Within DFT (r2SCAN), IrRh4V5 in P4/mmm is found to have an ε″ (interband, 3 eV) of 25 and an ε″ (interband, 5 eV) of 10.
Within DFT (r2SCAN), Y8RuPd2 in C2/m is found to have a computed band gap of 0.0 eV.
PtRhFeV in Pmmm was studied in DFT (r2SCAN), where its abs(m_spin) on V (SOC) equals 1.65 Bohr magnetons, its abs(m_spin) on Fe (SOC) equals 3.13 Bohr magnetons, its abs(m_spin) on Rh (SOC) equals 0.41 Bohr magnetons, its abs(m_spin) on Pt (SOC) equals 0.17 Bohr magnetons and its net spin moment with SOC equals 1.71 μB per formula unit.
Sn2Au5Ba in Immm was studied in DFT (r2SCAN), where its average Bader volume per Ba atom equals 26.5 Å3, its average Bader volume per Au atom equals 24.0 Å3 and its average Bader volume per Sn atom equals 20.9 Å3.
Within DFT (r2SCAN), CuRh2Ge in P4/mmm is found to have an ε″ (interband, 0.5 eV) of 43, an ε″ (interband, 0.75 eV) of 28, an ε″ (interband, 1 eV) of 23, an ε″ (interband, 1.25 eV) of 29, an ε″ (interband, 1.5 eV) of 29 and an ε″ (interband, 2 eV) of 20.
Within DFT (r2SCAN), Ga2Cu2Ba in I4/mmm is found to have a nearest-neighbour Cu–Ga distance of 2.42 Å and a nearest-neighbour Ba–Cu distance of 3.56 Å.
Within r2SCAN shifted to the HSE06 gap+SOC, YBiB2O6 in R-3 is found to have an ordinary refractive index at 589 nm of 2.04 and a refractive index at 589 nm for light polarized along c of 1.96.
Within r2SCAN+U, ScFe2Sr3O9 in P-3m1 is found to have a modulus of elasticity in shear of 88.1 GPa, a Young's modulus (Y) of 221 GPa, a Poisson's ratio σ of 0.26, a crystallographic density Dx of 5.26 g/cm³, a modulus of hydrostatic compression of 152 GPa and a universal anisotropic index of 0.07.